DFT results

We ran HSE06 on NiS2O6 in R3 and found that its computed layer band gap is 5.11 eV.
We ran r²SCAN+U+rVV10 on Mg3VCl8 in R-3m and found that its computed layer band gap is 3.54 eV.
We ran HSE06 on monoclinic EuN3O9 in P2_1/c, #14 and found that its computed layer band gap is 2.85 eV.
When monoclinic F2HgI2Tl2 in C2/m, #12 is calculated with HSE06, the computed layer band gap is 2.49 eV.
We ran HSE06 on monoclinic Br6Cd2Pb in C2/m, #12 and found that its computed layer band gap is 4.24 eV.
When triclinic As2O11Te3 in P-1, #2 is calculated with HSE06, the computed layer band gap is 5.09 eV.
We ran HSE06 on FeWCl5 in C2/c and found that its computed layer band gap is 3.03 eV.
We ran HSE06 on Pm2GeCl2 in R-3m (remark: 4f levels left out) and found that its computed layer band gap is 0.50 eV.
We ran HSE06 on trigonal GeI2SmY in P3m1, #156 (remark: 4f levels left out) and found that its computed layer band gap is 0.56 eV.
We ran HSE06 on SrV2F12 in P-4m2 and found that its computed layer band gap is 4.87 eV.
We ran HSE06 on C16H11Cl4CsO6 in P-1 and found that its computed layer band gap is 4.52 eV.
We ran HSE06 on orthorhombic Cl2CrO2Sc in Pmm2, #25 and found that its computed layer band gap is 3.65 eV.
We ran HSE06 on C4H5CuN2S3 in P21/c and found that its computed layer band gap is 2.94 eV.
We ran r²SCAN+rVV10 on rhombohedral AsCaClZn in R-3m, #166 and found that its computed layer band gap is 1.37 eV.
We ran HSE06 on trigonal Br6Ca2Sn in P-31m, #162 and found that its computed layer band gap is 4.24 eV.
When monoclinic MgMoO4 in C2/c, #15 is calculated with HSE06, the computed layer band gap is 4.77 eV.